Calculated properties

Task: estimate the r2SCAN result for AgAu8Ga2 [C2/m].
Answer: number of 4p electrons per gallium atom in filled states 2.4 and gallium 4p band centre (filled states only, Fermi level at zero) -4.43 eV